LDA predicts that Ba substituting for Ta (site 2 of 2) in 6R-TaSe2 (R3m) (1 in 8) has a DOS near E_F (about ±0.4 eV) of 0.529 states/eV per atom. OFR2 predicts that AuInTe4 (P-1) has a DOS near E_F (about ±0.4 eV) of 0.409 states/eV per atom. r2SCAN+SOC predicts that Hf6PtSe2 (P31m) has a DOS near E_F (about ±0.4 eV) of 0.511 states/eV per atom. PBEsol gives a C-on-O substitution (C_O) in magnetite (iron(II,III) oxide) (Fd-3m) (1/16 substitution) a DOS near E_F (about ±0.4 eV) of 0.844 states/eV per atom, a spin polarisation in the vicinity of the Fermi level of -78.65 %, a M_tot per cell of 24 μB and a highest spin magnetic moment among all atomic sites of 3.187 μB. rMS-RPBEl gives a Sn-on-In substitution (Sn_In) in Pd2InS3 (P-3m1) (1/6 substitution) a DOS near E_F (about ±0.4 eV) of 0.405 states/eV per atom. r2SCAN+D3(BJ)-ATM+SOC gives a neutral Pd vacancy in Pt9Pd2Sb (P4/mmm) (24-atom cell) a DOS near E_F (about ±0.4 eV) of 1.002 states/eV per atom. r²SCAN gives Co4Pd4PtNi4 (I4/m) a DOS near E_F (about ±0.4 eV) of 0.899 states/eV per atom, a spin polarisation in the vicinity of the Fermi level of -70.38 % and a highest spin magnetic moment among all atomic sites of 2.097 μB. r²SCAN predicts that Cu3Al (P63/mmc) has a DOS near E_F (about ±0.4 eV) of 0.292 states/eV per atom. HSEsol gives Cu2ZnGeS2Te2 (Fmm2) a DOS near E_F (about ±0.4 eV) of 0.035 states/eV per atom. vdW-DF3-opt1 predicts that Cu2Al (I41/amd) has a DOS near E_F (about ±0.4 eV) of 0.242 states/eV per atom. r²SCAN gives an As-on-Ge substitution (As_Ge) (next to 2 Ir and 2 Ni) in La2Ni3IrGe4 (Cmm2) (1/12 substitution) a DOS near E_F (about ±0.4 eV) of 0.626 states/eV per atom. r2SCAN+rVV10 predicts that an Al-on-Ni substitution (Al_Ni) in MoNi2Cu (P4/mmm) (1/16 substitution) has a DOS near E_F (about ±0.4 eV) of 0.689 states/eV per atom. HSE06 predicts that a neutral Sn monovacancy (V_Sn) in CaCuSn (Pnma) (periodic cell with 24 atoms) has a DOS near E_F (about ±0.4 eV) of 0.354 states/eV per atom. N12 predicts that Mn2IrRh2PtGa2 (P-4m2) has a DOS near E_F (about ±0.4 eV) of 0.403 states/eV per atom, a spin polarisation in the vicinity of the Fermi level of 25.20 % and a highest spin magnetic moment among all atomic sites of 3.502 μB. PBEsol predicts that Co7RhZn4B4 (P1) has a DOS near E_F (about ±0.4 eV) of 0.750 states/eV per atom and an E_mix (ref. Rh2ZnB and Co2ZnB, both Cmcm) of 13.77 meV/atom. r²SCAN gives Ru2PtGa3 (P4/mmm) a DOS near E_F (about ±0.4 eV) of 0.443 states/eV per atom.